Computed values

[r2SCAN+U] Fe2SiO4 in Pnma: magnetisation = 0.00 T, lead of parallel spins over the best other order = -15 meV per magnetic atom
[r²SCAN] Cr₂P₅O₁₆ in #13 (remark: the magnetic order is undecided): largest atomic moment = 2.07 μB, magnetisation = 0.19 T, lead of parallel spins over the best other order = 0.0 meV per magnetic atom
[r2SCAN+rVV10] Bi₂AsS₂ in #12: shear modulus = 23 GPa, Young's modulus = 57 GPa
[r2SCAN+U] magnesium molybdenum oxide (Mg₄Mo₃O₁₂) in #62: largest atomic moment = 0.46 μB, magnetisation = 0.00 T, lead of parallel spins over the best other order = -2 meV per magnetic atom
[r²SCAN] tetragonal NaNbO₃ in #127: density = 4.58 g/cm³, energy above competing phases = 15 meV/atom, cohesive energy = 5.93 eV/atom [lab value: NaNbO3 (orthorhombic, Pbcm): density 4.55 g/cm³]
[r²SCAN] Lu-Pt compound Lu₃Pt₄ in #148: volume = 19 Å³ per atom
[r²SCAN] sodium gold oxide (NaAuO₂) in #14: density = 7.56 g/cm³, cohesive energy = 3.43 eV/atom
[r²SCAN] Ti₂PSe₂ (0001) surface in #166 (remark: on (0001), next to Se): barrier to splitting gaseous H2 in r2SCAN = 2.157 eV, energy of H2's fragments side by side in r2SCAN = 1.94 eV, transition-state energy for splitting H2 in r2SCAN = 2.16 eV
[r2SCAN+U+rVV10] CrMo7Br16Cl8 in Cm: shear modulus = 6 GPa, Young's modulus = 16 GPa
[HSE] silver copper tantalum telluride (Ag₂CuTaTe₄) in #111: calculated least direct gap = 2.26 eV, calculated band gap with spin-orbit coupling = 1.72 eV
[HSE] calcium aluminum selenide (CaAl₂Se₄) in #66: calculated least direct gap = 3.99 eV, calculated band gap with spin-orbit coupling = 3.86 eV, density = 3.83 g/cm³, energy above competing phases = -16 meV/atom
[r²SCAN] Re-Os compound ReOs in #187: formation energy = -0.1 eV per atom
[r²SCAN] calcium nickel silicide (CaNi₂Si) in #194: density = 4.61 g/cm³, energy above competing phases = -29 meV/atom, cohesive energy = 4.55 eV/atom, states at Fermi level = 0.54 per eV per atom
[r²SCAN] Hf5Si3 in P63/mcm, interstitial F: binding energy of one added F atom = 3.96 eV, volume that one added F atom takes up = 2.0 Å³, change of the cell's net moment with one F atom added = 0.00 μB
[r²SCAN] Ir₃₂In₁₅B₃₂P (111̄) surface in #12: surface energy = 1.3 J/m²
[r²SCAN] AlSiCN in Pmn21: volume = 10 Å³ per atom